Computed values

crystal  symmetry  method  result
Ta₄Fe₄BiSb₃  P4̄3m, cubic  MACE-MPA-0 (machine-learned potential)  Voigt–Reuss–Hill shear modulus 64.32 GPa; Young's modulus (Voigt–Reuss–Hill average) 175.7 GPa; maximum zone-centre phonon frequency ω_max of the modelled cell 272.3 1/cm; ΔH_mix relative to TaFeSb (F4̄3m) and TaFeBi (F4̄3m) -1.694 meV/atom; ν_H 0.366; isotropic aggregate V_P 4.996 km/s
ordered Rb₂Se₀.₂₅S₀.₇₅  Pm3̄m, cubic  PBE  Voigt–Reuss–Hill shear modulus 7.28 GPa; Young's modulus (Voigt–Reuss–Hill average) 18.83 GPa; maximum zone-centre phonon frequency ω_max of the modelled cell 160.4 1/cm; ΔH_mix relative to Rb₂Se (Fm3̄m) and Rb₂S (Fm3̄m) 2.123 meV/atom; ν_H 0.293; isotropic aggregate V_P 2.933 km/s
SrBaPbF₆  P3m1, trigonal  PBEsol  Voigt–Reuss–Hill shear modulus 26.75 GPa; Young's modulus (Voigt–Reuss–Hill average) 71.08 GPa; maximum zone-centre phonon frequency ω_max of the modelled cell 322.7 1/cm; ΔH_mix relative to SrBa₂F₆ (P3̄m1) and SrPb₂F₆ (P3̄m1) 2.124 meV/atom; ν_H 0.328; isotropic aggregate V_P 4.255 km/s
sodium tetraselenophosphate  P4̄2₁c, tetragonal  PET-OMAD-S (machine-learned potential)  Voigt–Reuss–Hill shear modulus 10.47 GPa; Young's modulus (Voigt–Reuss–Hill average) 27.22 GPa; elastic stiffness constant C11 39.28 GPa; elastic stiffness constant C12 13.73 GPa; elastic stiffness constant C13 14.88 GPa; elastic stiffness constant C33 38.41 GPa